At the DFT-r2SCAN level, substitutional Tl on the Al sublattice at an anti-phase boundary on (110) in AlAs (F-43m, cubic) (after sliding sideways from the ideal structure, charge 0) shows a nearest-neighbour distance of Tl at the site closest to the fault plane of 2.575 Å, a d_NN(Tl) far from the fault of 2.647 Å and a relaxation volume far from the fault of 12.3 Å^3.